Computed values

[r²SCAN] B6 Mo5 (space group Cmmm), vanadium at the molybdenum position (site 1 of 3), 10% V: density of states N(E) averaged over approximately EF ± 0.4 eV = 0.375 states/eV per atom
[PBE] C2 Hf1 N3 Zr4 (space group Cm): density of states N(E) averaged over approximately EF ± 0.4 eV = 0.238 states/eV per atom
[PBE+D3] MgCu2-type SrAl2 (space group Fd-3m): density of states N(E) averaged over approximately EF ± 0.4 eV = 0.491 states/eV per atom
[r²SCAN] WMoC2 (space group Pmm2), Nb substituting for Mo, 25% Nb: density of states N(E) averaged over approximately EF ± 0.4 eV = 0.250 states/eV per atom